At the r2SCAN+rVV10 level, Li/Zr co-substituted wurtzite GaN with cation-site fractions of 8.33% Li and 16.7% Zr (σ = 0, single SQS configuration, Ga36Zr8Li4N48) shows a unit-cell volume per cation site of 23.91 Å3, a c-to-a ratio of 1.586 and a mean internal coordinate u of 0.3833.
At the r2SCAN+rVV10 level, the polar Pca2₁ phase of Hf0.25Zr0.75O2 with 6.25 cat.% Si (stress-free, one SQS (Zr23Hf7Si2O64), homogeneous switching, polar layers become spacers and spacers become polar) (remark: a more distorted form of the stress-free polar phase is lower) shows a cell volume per cation at the saddle point of 33.62 Å3 and a calculated energy gap (at the transition state) of 4.63 eV.
At the r2SCAN+rVV10 level, Pca2₁ HfO2 with Y on 6.25% and Mo on 3.12% of the cation sites (σ = 0, single SQS configuration, Hf29Y2MoO64) shows a unit-cell volume per cation site of 33.39 Å3 and an avg. polar displacement of anions vs. ideal fluorite lattice sites of 0.283 Å.
According to r2SCAN+rVV10, ZrO2:Lu (Pca2₁, 6.25% cation-site substitution, 1.56% of O sites vacant for charge balance) (in-plane cell vectors of the polar phase's (111) plane scaled by +2% biaxial strain, own orientation of lowest energy, one special quasi-random Zr30Lu2O63 cell) has a unit-cell volume per cation site of 34.87 Å3 and an average in-plane normal stress, (σ1 + σ2)/2, tension positive of 5.9 GPa.
At the r2SCAN+rVV10 level, Pca2₁ ZrO2 with Mg on 3.12% and Mo on 3.12% of the cation sites (cell relaxed to zero stress, single Zr30MgMoO64 SQS, all units switched together via the tetragonal structure) shows a cell volume per cation at the saddle point of 33.96 Å3 and a calculated energy gap (at the transition state) of 2.45 eV.
According to r2SCAN+rVV10, Mg/Hf co-doped rocksalt Al0.75Sc0.25N with 4.17% Mg and 4.17% Hf on the cation sites (σ = 0, single SQS configuration, Al32Sc12Hf2Mg2N48) has a unit-cell volume per cation site of 18.63 Å3.
At the r2SCAN+rVV10 level, polar orthorhombic (Pca21) Hf0.5Zr0.5O2 with N on 3.12% of the anion sites and compensating vacancies on 1.56% of the O sites (film orientation (111), biaxial strain 0%, one Hf16Zr16O61N2 SQS, switching path: uniform, via tetragonal) shows a cell volume per cation at the saddle point of 33.58 Å3 and a calculated energy gap (at the transition state) of 3.82 eV.
According to r2SCAN+rVV10, wurtzite ZnS doped with 8.33% Mg on the cation sites (zero stress, single Zn44Mg4S48 SQS, homogeneous polarization switching via the nonpolar h-BN-like phase) has a cell volume per cation at the saddle point of 39.27 Å3, a c/a ratio at the saddle point of 1.453 and a calculated energy gap (at the transition state) of 1.99 eV.
According to r2SCAN+rVV10, polar orthorhombic (Pca21) HfO2 with Gd on 6.25% of the cation sites and compensating vacancies on 1.56% of the O sites ((111) film at -1% biaxial strain, one quasi-random Hf30Gd2O63 cell, uniform polarization reversal with oxygen crossing the cation planes, through Pbcm) (remark: 4f levels left out) has a cell volume per cation at the saddle point of 32.67 Å3 and a calculated energy gap (at the transition state) of 3.81 eV.
At the r2SCAN+rVV10 level, Sr/Zr co-doped rocksalt GaN with 4.17% Sr and 4.17% Zr on the cation sites (σ = 0, single SQS configuration, Ga44Sr2Zr2N48) shows a unit-cell volume per cation site of 19.67 Å3.
At the r2SCAN+rVV10 level, indium and lutetium co-doped AlN, hexagonal BN-like polymorph with planarity enforced, 4.17% and 4.17% of cation sites respectively (σ = 0, single SQS configuration, Al44In2Lu2N48) shows a unit-cell volume per cation site of 20.29 Å3 and a c-to-a ratio of 1.266.
At the r2SCAN+rVV10 level, Hf0.5Zr0.5O2:Tb (Pca2₁, 18.8% cation-site substitution, 4.69% of O sites vacant for charge balance) (cell relaxed to zero stress, single Hf13Zr13Tb6O61 SQS, all units switched together through Pbcm, oxygen penetrating the cation planes) (remark: the polar phase is strongly distorted; a more distorted form of the stress-free polar phase is lower; 4f levels left out) shows a cell volume per cation at the saddle point of 34.39 Å3 and a calculated energy gap (at the transition state) of 3.88 eV.